Simulation summary

HSE06@PBE predicts that rhombohedral ordered CdS0.5Se0.5 (R3m, rhombohedral) has a computed E_gap of 1.5 eV.
WC predicts that LiCu3 (I4/mmm) has an average DOS within approximately ±0.2 eV of the Fermi level of 0.310 states/eV per atom and a ⟨v_F⟩ of 8.771 10⁵ m/s.
DFT-PBEsol predicts that Sn3PbSSe2Te (Pmmm) has a mean separation ⟨d⟩ between tin and its 6 closest neighbors of 3.003 angstrom.
PET-OMat-S (machine-learned potential) predicts that a neutral Si vacancy (next to 4 Ir, 2 Si and 3 Ti) in TiIrSi2 (Pmc21) (32-atom cell, from the pure elements) has a defect formation enthalpy ΔH_f of 0.3 eV.